Relaxed structures from a DFT study of Ge on Ga's site at the As core of the 90° Shockley partial in GaAs (F-43m)

They can include metastable forms and reference structures, such as a clean host or a free molecule. Learned potentials proposed many of the starting structures, and made any amorphous part.

The defect in the dipole's cell (As288Ga287Ge, net moment 1 μB), relaxed in r2SCAN:
576
Lattice="19.6274 -19.6999 0.0151 21.968 19.6999 -0.0305 0 0 16.0337" pbc="T T T"
As 22.625 -13.538 0.007
Ga 18.004 -12.709 0.009
As 10.977 -10.26 0.017
As 17.97 -10.25 0.007
As 24.879 -10.234 0.001
Ga 20.29 -9.435 0.007
As 20.322 -6.977 0.009
As 27.203 -6.987 0.003
Ga 22.638 -6.156 0.007
Ga 29.506 -6.2 0.017
Ga 8.596 -6.116 0.014
Ga 15.703 -6.141 0.001
As 8.504 -3.66 0.015
As 15.829 -3.685 -0.002
As 22.75 -3.695 0.01
As 29.564 -3.744 0.006
Ga 3.812 -2.865 0.01
Ga 18.188 -2.87 0.005
Ga 25.069 -2.88 0.004
As 18.526 -0.425 0.005
As 25.367 -0.41 0.005
Ga 1.11 0.416 0.016
Ga 20.843 0.425 -0.008
As 28.145 2.842 -0.001
As 35.449 2.826 -0.007
As 21.134 2.872 0.003
As 14.357 3 -0.007
Ga 16.639 3.749 0.003
Ga 23.461 3.712 0.003
Ga 37.759 3.713 -0.02
As 30.591 6.082 0.021
As 16.709 6.184 0.006
As 23.578 6.165 0.002
Ga 32.933 6.947 -0.009
Ga 19.001 6.991 0
Ga 25.907 6.977 0.004
As 12.133 9.412 -0.015
As 19.023 9.437 0
As 25.947 9.437 -0.003
Ga 14.43 10.202 0.022
Ga 21.319 10.265 -0.008
Ga 28.273 10.259 0.006
As 21.281 12.719 -0.015
As 28.248 12.723 -0.01
Ga 16.69 13.462 -0.015
Ga 23.584 13.543 -0.017
As 23.476 15.999 -0.028
Ga 18.855 16.798 -0.026
As 3.45 -0.415 0.074
Ga 7.909 0.398 0.057
Ga 30.593 3.586 0.069
As 14.407 12.64 0.059
Ga 31.872 -3.019 0.189
Ga 13.886 0.618 0.272
As 32.416 -0.626 0.66
Ga 11.642 0.608 1.305
As 34.706 -0.614 1.723
Ga 12.179 -6.051 1.942
As 12.241 -3.569 1.852
As 28.744 -0.457 1.949
As 10.968 2.93 1.896
Ga 8.703 7.011 1.946
As 16.985 -16.815 2.004
Ga 19.29 -15.984 2.011
As 19.172 -13.532 2.01
As 26.046 -13.505 1.989
Ga 14.473 -12.743 2.011
Ga 21.478 -12.714 2.009
As 14.466 -10.262 2.007
As 21.44 -10.259 2.008
As 28.306 -10.257 1.99
Ga 30.615 -9.508 2
Ga 9.816 -9.391 2.025
Ga 16.802 -9.433 2.014
Ga 23.742 -9.434 2.009
As 30.607 -7.08 2.005
As 16.839 -6.966 2.02
As 23.767 -6.981 2.01
As 9.829 -6.899 2.013
Ga 19.175 -6.155 2.016
Ga 26.073 -6.178 2.005
As 5.027 -3.67 2.022
As 19.298 -3.694 2.024
As 26.157 -3.719 2.008
Ga 35.106 -3.03 1.991
Ga 21.632 -2.862 2.016
Ga 28.458 -2.939 1.996
Ga 14.683 -2.81 1.982
As 21.918 -0.41 2.016
Ga 17.495 0.41 2.037
Ga 24.245 0.449 2.016
Ga 39.289 0.433 1.967
As 4.238 2.872 1.997
As 17.713 2.867 2.008
As 24.608 2.884 2.011
Ga 34.165 3.577 1.996
Ga 20.013 3.699 2.012
Ga 26.978 3.674 2.034
Ga 6.492 3.754 1.96
Ga 13.21 3.819 1.971
As 27.081 6.141 2.004
As 34.1 6.075 1.989
As 13.269 6.238 2.002
As 20.125 6.154 2.006
Ga 29.434 6.937 2.034
Ga 15.573 6.981 2.01
Ga 22.431 6.99 2.007
As 15.582 9.416 2.021
As 22.471 9.446 2
As 29.462 9.426 2.008
Ga 17.871 10.238 2.005
Ga 24.786 10.272 2
As 17.835 12.685 2
As 24.762 12.732 1.991
Ga 20.118 13.522 1.991
Ga 27.081 13.57 1.997
As 20.011 15.975 1.976
Ga 22.29 16.815 1.975
As 21.97 19.273 1.982
Ga 32.893 -6.305 2.103
Ga 7.347 -2.791 2.061
As 15.207 -0.4 2.063
Ga 4.65 0.423 2.062
As 31.711 2.772 2.127
As 32.858 -3.874 2.212
As 7.033 -0.338 2.201
Ga 31.027 0.402 2.39
As 11.755 -0.362 3.634
Ga 11.192 -2.75 3.913
As 38.086 -0.429 3.901
Ga 27.623 0.419 3.933
Ga 35.704 0.414 3.852
Ga 9.857 3.802 3.925
As 9.845 6.234 3.943
As 20.442 -16.823 4.014
Ga 22.733 -15.994 4.019
As 15.678 -13.542 4.01
As 22.62 -13.544 4.014
Ga 18.002 -12.717 4.012
Ga 24.911 -12.722 4.008
As 10.981 -10.261 4.023
As 17.972 -10.259 4.013
As 24.866 -10.275 4.01
Ga 27.161 -9.478 4
Ga 13.305 -9.387 4.003
Ga 20.292 -9.441 4.013
As 20.327 -6.984 4.014
As 27.158 -7.043 4.009
As 13.323 -6.898 3.982
Ga 29.466 -6.329 4.005
Ga 22.64 -6.155 4.013
Ga 15.68 -6.11 4.023
Ga 8.675 -6.001 4.024
As 29.454 -3.909 3.991
As 36.24 -3.767 4.014
As 22.756 -3.699 4.013
As 15.775 -3.644 4.034
As 8.701 -3.494 4.029
Ga 3.788 -2.878 4.015
Ga 18.156 -2.851 4.027
Ga 25.068 -2.877 4.012
As 3.448 -0.422 4.016
As 25.331 -0.421 4.006
Ga 1.133 0.422 3.992
As 28.143 2.835 4.04
As 14.282 2.869 3.959
As 21.143 2.874 4.017
As 35.42 2.857 3.984
As 7.573 2.998 3.989
Ga 16.578 3.68 4.006
Ga 23.469 3.716 4.02
Ga 37.758 3.701 3.97
As 16.681 6.134 4.012
As 23.59 6.173 4.01
Ga 32.941 6.946 4.003
Ga 12.136 7.017 4.004
Ga 18.978 6.96 4.009
Ga 25.921 6.992 4.008
As 12.128 9.444 4.009
As 19.012 9.411 4.005
As 25.969 9.46 4.001
Ga 14.439 10.191 4.032
Ga 21.308 10.25 4.004
Ga 28.301 10.301 4.005
As 21.274 12.705 3.995
As 28.308 12.785 3.995
Ga 16.689 13.481 4.009
Ga 23.575 13.532 3.993
As 23.46 15.986 3.982
Ga 18.855 16.818 3.969
As 18.502 -0.406 4.091
Ga 14.052 0.396 4.051
Ga 20.84 0.425 4.055
Ga 30.571 3.613 4.124
As 30.595 6.098 4.067
As 14.425 12.62 4.066
Ga 31.671 -3.046 4.21
Ga 8.071 0.609 4.288
As 31.145 -0.639 4.715
Ga 10.309 0.6 5.328
As 28.859 -0.616 5.769
As 34.792 -0.479 5.896
Ga 39.254 0.42 5.919
As 10.939 2.924 5.907
As 16.962 -16.824 6.009
Ga 19.274 -15.996 6.016
As 19.162 -13.54 6.019
As 26.044 -13.503 6.026
Ga 14.511 -12.7 6.014
Ga 21.471 -12.723 6.02
As 21.433 -10.267 6.019
As 28.308 -10.258 6.004
As 14.486 -10.233 6.004
Ga 30.609 -9.48 6.028
Ga 9.819 -9.391 6.027
Ga 16.818 -9.423 6.015
Ga 23.735 -9.443 6.013
As 16.856 -6.963 6.012
As 23.757 -6.992 6.018
As 30.601 -7.048 6.034
As 9.829 -6.901 6.026
Ga 19.189 -6.152 6.018
Ga 26.062 -6.201 6.016
Ga 12.176 -6.051 6.007
As 26.13 -3.753 6.02
As 5.002 -3.7 6.011
As 19.317 -3.697 6.016
As 12.228 -3.565 6.006
Ga 28.429 -3.021 5.985
Ga 21.652 -2.863 6.022
Ga 35.081 -2.944 5.998
Ga 7.308 -2.811 6.012
As 21.981 -0.416 6.035
Ga 24.298 0.442 6.031
As 4.234 2.877 6.012
As 17.69 2.864 6.019
As 24.615 2.886 6.022
Ga 13.229 3.713 5.973
Ga 20.005 3.69 6.017
Ga 26.971 3.703 6.019
Ga 34.236 3.69 6.025
Ga 6.499 3.756 6.019
As 20.12 6.148 6.015
As 13.255 6.163 5.993
As 27.076 6.163 6.018
As 34.156 6.153 6.004
Ga 8.709 7.002 5.965
Ga 15.554 6.953 6.016
Ga 22.429 6.981 6.013
Ga 29.42 6.977 6.044
As 15.576 9.394 6.031
As 22.468 9.437 6.008
As 29.457 9.452 6.018
Ga 17.868 10.219 6.008
Ga 24.783 10.259 6.006
As 17.841 12.665 6
As 24.753 12.717 5.996
Ga 20.118 13.529 5.996
Ga 27.069 13.546 5.993
As 20.011 15.987 5.978
Ga 22.292 16.826 5.983
As 21.979 19.285 5.96
Ga 32.9 -6.294 6.076
As 32.869 -3.86 6.14
Ga 14.639 -2.781 6.061
As 6.753 -0.402 6.094
Ga 4.473 0.414 6.053
Ga 17.314 0.42 6.088
As 31.909 2.823 6.133
As 14.923 -0.331 6.205
Ga 32.56 0.436 6.396
As 10.2 -0.387 7.638
Ga 10.815 -2.774 7.913
Ga 27.9 0.418 7.934
Ga 35.931 0.388 7.866
Ga 9.871 3.772 7.927
As 20.432 -16.825 8.023
Ga 22.724 -15.996 8.025
As 15.682 -13.53 8.022
As 22.624 -13.538 8.024
Ga 18.004 -12.708 8.026
Ga 24.907 -12.678 8.018
As 10.983 -10.249 8.034
As 17.972 -10.248 8.024
As 24.879 -10.234 8.019
Ga 13.317 -9.413 8.012
Ga 20.292 -9.433 8.024
Ga 27.183 -9.434 8.008
As 20.327 -6.974 8.027
As 27.203 -6.986 8.021
As 13.357 -6.941 7.99
Ga 22.645 -6.151 8.025
Ga 29.507 -6.197 8.035
Ga 8.597 -6.115 8.032
Ga 15.706 -6.138 8.019
As 36.236 -3.797 7.982
As 8.504 -3.659 8.033
As 15.833 -3.682 8.016
As 22.769 -3.69 8.027
As 29.562 -3.739 8.028
Ga 3.812 -2.865 8.027
Ga 18.193 -2.867 8.026
Ga 25.09 -2.862 8.025
As 18.536 -0.423 8.028
As 25.509 -0.419 7.963
As 38.228 -0.436 7.955
Ga 1.109 0.416 8.033
Ga 20.858 0.422 8.022
As 35.446 2.826 8.008
As 7.629 2.879 7.999
As 21.14 2.872 8.023
As 28.187 2.859 7.992
As 14.356 3.001 8.011
Ga 23.469 3.71 8.025
Ga 37.758 3.712 7.996
Ga 16.637 3.751 8.022
As 30.603 6.11 8.037
As 9.839 6.206 7.964
As 16.708 6.186 8.024
As 23.581 6.164 8.021
Ga 12.135 6.983 7.994
Ga 19 6.993 8.018
Ga 25.911 6.978 8.024
Ga 32.941 6.962 8.01
As 12.13 9.415 8.005
As 19.022 9.438 8.018
As 25.948 9.438 8.016
Ga 14.431 10.195 8.032
Ga 21.319 10.267 8.011
Ga 28.274 10.262 8.024
As 21.281 12.721 8.003
As 28.248 12.726 8.008
Ga 16.69 13.461 7.996
Ga 23.585 13.544 8.001
As 23.476 15.999 7.99
Ga 18.855 16.799 7.983
As 3.45 -0.415 8.091
Ga 7.909 0.398 8.074
Ga 30.59 3.626 8.087
As 14.41 12.63 8.062
Ga 31.876 -3.025 8.199
Ga 13.884 0.619 8.292
As 32.442 -0.635 8.66
Ga 11.64 0.609 9.324
As 34.719 -0.621 9.734
As 12.242 -3.567 9.869
As 10.967 2.931 9.914
As 16.982 -16.816 10.02
Ga 19.288 -15.984 10.028
As 19.172 -13.531 10.027
As 26.045 -13.504 10.006
Ga 14.475 -12.74 10.028
Ga 21.479 -12.713 10.026
As 14.47 -10.259 10.024
As 21.443 -10.257 10.025
As 28.305 -10.254 10.009
Ga 30.612 -9.5 10.021
Ga 9.819 -9.387 10.043
Ga 16.805 -9.43 10.031
Ga 23.745 -9.429 10.027
As 30.602 -7.071 10.03
As 16.844 -6.962 10.037
As 23.775 -6.976 10.027
As 9.83 -6.896 10.031
Ga 19.182 -6.15 10.033
Ga 26.08 -6.164 10.025
Ga 12.18 -6.048 9.959
As 5.026 -3.67 10.04
As 19.312 -3.69 10.04
As 26.183 -3.707 10.028
Ga 35.118 -3.038 10
Ga 21.65 -2.856 10.03
Ga 28.492 -2.915 10.04
Ga 14.684 -2.808 9.999
As 28.815 -0.459 10
As 21.986 -0.408 10.02
Ga 24.349 0.427 9.986
Ga 39.278 0.432 9.977
As 4.238 2.872 10.014
As 17.714 2.869 10.025
As 24.639 2.875 10.016
Ga 34.157 3.579 10.011
Ga 20.015 3.7 10.027
Ga 27.012 3.67 10.026
Ga 6.492 3.755 9.977
Ga 13.208 3.821 9.988
As 27.09 6.139 10.02
As 34.105 6.079 10.004
As 13.268 6.24 10.019
As 20.126 6.155 10.023
Ga 8.703 7.014 9.964
Ga 15.572 6.984 10.028
Ga 22.433 6.99 10.023
As 15.58 9.419 10.038
As 22.471 9.447 10.018
As 29.465 9.432 10.027
Ga 17.868 10.24 10.021
Ga 24.787 10.271 10.019
As 17.832 12.687 10.015
As 24.762 12.732 10.01
Ga 20.116 13.524 10.007
Ga 27.08 13.57 10.015
As 20.006 15.977 9.99
Ga 22.286 16.816 9.991
As 21.962 19.273 9.995
Ga 32.899 -6.327 10.107
Ga 7.346 -2.791 10.079
As 15.208 -0.398 10.081
Ga 4.649 0.423 10.08
Ga 17.498 0.412 10.055
As 31.716 2.783 10.128
Ga 29.439 6.945 10.052
As 32.881 -3.907 10.199
As 7.032 -0.338 10.219
Ga 31.098 0.396 10.397
As 11.754 -0.362 11.652
Ga 11.192 -2.751 11.93
As 38.083 -0.43 11.917
Ga 35.7 0.411 11.875
Ga 9.856 3.802 11.942
As 20.441 -16.823 12.03
Ga 22.733 -15.993 12.036
As 15.677 -13.543 12.027
As 22.621 -13.542 12.031
Ga 18.001 -12.717 12.029
Ga 24.912 -12.717 12.026
As 10.983 -10.261 12.039
As 17.974 -10.258 12.03
As 24.869 -10.269 12.028
Ga 27.164 -9.466 12.019
Ga 13.306 -9.386 12.019
Ga 20.294 -9.439 12.03
As 20.333 -6.981 12.031
As 27.165 -7.029 12.03
As 13.325 -6.898 11.999
Ga 29.469 -6.296 12.034
Ga 22.647 -6.15 12.03
Ga 15.682 -6.108 12.038
Ga 8.674 -6.002 12.042
As 29.488 -3.877 12.035
As 36.239 -3.769 12.033
As 22.772 -3.694 12.029
As 15.779 -3.642 12.049
As 8.7 -3.494 12.046
Ga 3.785 -2.877 12.032
Ga 25.088 -2.868 12.031
Ga 18.161 -2.849 12.038
As 3.444 -0.422 12.032
As 25.393 -0.418 12.022
Ga 1.128 0.422 12.007
Ga 20.868 0.421 12.047
Ga 27.716 0.389 12.012
As 14.282 2.87 11.975
As 21.151 2.872 12.026
As 35.414 2.854 11.999
As 7.573 2.998 12.006
Ga 16.577 3.683 12.022
Ga 23.481 3.707 12.017
Ga 37.752 3.698 11.988
As 16.679 6.137 12.029
As 9.845 6.234 11.96
As 23.594 6.166 12.021
Ga 32.942 6.945 12.018
Ga 12.135 7.019 12.021
Ga 18.977 6.962 12.024
Ga 25.927 6.983 12.022
As 12.128 9.446 12.026
As 19.01 9.414 12.021
As 25.971 9.454 12.019
Ga 21.306 10.252 12.02
Ga 28.302 10.299 12.023
As 21.271 12.707 12.012
As 28.308 12.784 12.013
Ga 16.687 13.481 12.026
Ga 23.572 13.532 12.009
As 23.457 15.986 11.998
Ga 18.852 16.818 11.986
As 18.521 -0.406 12.098
Ga 14.051 0.396 12.067
As 28.156 2.828 12.05
Ga 30.574 3.607 12.134
As 30.6 6.094 12.081
Ga 14.438 10.193 12.052
As 14.423 12.62 12.085
Ga 31.737 -3.055 12.19
Ga 8.071 0.609 12.305
As 31.332 -0.671 12.607
Ga 10.308 0.6 13.345
As 29.004 -0.536 13.884
As 34.833 -0.479 13.943
Ga 39.251 0.419 13.938
As 10.939 2.924 13.923
As 16.96 -16.824 14.026
Ga 19.273 -15.996 14.033
As 19.163 -13.539 14.036
As 26.045 -13.502 14.043
Ga 14.508 -12.704 14.031
Ga 21.473 -12.72 14.036
As 21.437 -10.262 14.036
As 28.31 -10.256 14.02
As 14.484 -10.236 14.02
Ga 30.61 -9.477 14.045
Ga 9.818 -9.395 14.043
Ga 16.817 -9.424 14.031
Ga 23.739 -9.434 14.029
As 16.855 -6.965 14.028
As 23.767 -6.981 14.036
As 9.828 -6.903 14.043
Ga 19.188 -6.153 14.032
Ga 26.072 -6.175 14.035
Ga 12.175 -6.053 14.023
As 5.001 -3.7 14.027
As 19.316 -3.698 14.03
As 26.163 -3.722 14.041
As 12.229 -3.566 14.022
Ga 21.65 -2.866 14.03
Ga 28.46 -2.93 14.014
Ga 35.089 -2.945 14.025
Ga 7.307 -2.812 14.029
As 21.98 -0.418 14.045
Ga 24.294 0.445 14.014
As 4.234 2.877 14.028
As 17.692 2.864 14.032
As 24.61 2.886 14.034
Ga 13.229 3.713 13.989
Ga 20.007 3.688 14.025
Ga 26.966 3.69 14.017
Ga 34.229 3.68 14.044
Ga 6.498 3.757 14.035
As 20.12 6.147 14.028
As 34.153 6.145 14.021
As 13.255 6.163 14.008
As 27.077 6.152 14.038
Ga 8.709 7.004 13.981
Ga 15.553 6.957 14.035
Ga 22.43 6.978 14.023
As 22.468 9.435 14.022
As 29.457 9.445 14.035
Ga 17.867 10.221 14.026
Ga 24.783 10.257 14.02
As 17.839 12.667 14.019
As 24.752 12.715 14.012
Ga 20.116 13.529 14.013
Ga 27.068 13.546 14.01
As 20.007 15.987 13.997
Ga 22.289 16.826 14
As 21.977 19.286 13.977
As 30.605 -7.047 14.052
Ga 32.903 -6.288 14.101
Ga 14.64 -2.781 14.075
As 6.751 -0.402 14.11
Ga 4.472 0.414 14.068
Ga 17.319 0.419 14.093
As 31.904 2.795 14.143
Ga 29.422 6.966 14.057
As 15.574 9.398 14.052
As 32.876 -3.858 14.165
As 14.927 -0.331 14.217
Ga 32.585 0.41 14.383
As 10.199 -0.388 15.654
Ga 10.815 -2.775 15.929
Ge 27.774 0.377 15.902
Ga 35.95 0.393 15.906
Ga 9.872 3.771 15.943
As 20.432 -16.825 16.039
Ga 22.724 -15.996 16.042
As 15.681 -13.53 16.039
Ga 24.907 -12.678 16.034
Ga 13.312 -9.42 16.028
Ga 27.183 -9.435 16.024
As 13.353 -6.946 16.006
As 36.235 -3.796 16.012
As 38.241 -0.437 15.984
As 7.629 2.879 16.015
As 9.84 6.206 15.979
Ga 12.137 6.981 16.01
